Simulation summary

Calculations on monoclinic AgBiCl$_4$ (space group C2/m, no. 12) with PET-MAD-S 1.6+D3(BJ) (machine-learned potential) yield a bulk modulus of 18 GPa.

With Stillinger-Weber (force field), we obtain for trigonal ordered Cd$_{0.5}$Zn$_{0.5}$S (space group P3m1, no. 156) a bulk modulus of 79 GPa.

Calculations on cubic LiAg$_7$ (space group Fm-3m, no. 225) (in the unit cell of LiPt$_7$) with PET-OMAD-S (machine-learned potential) yield a bulk modulus of 175 GPa.

Calculations on orthorhombic ordered Ta$_{0.5}$Nb$_{0.5}$Sb (space group Imm2, no. 44) with DFT-PBEsol yield a bulk modulus of 143 GPa.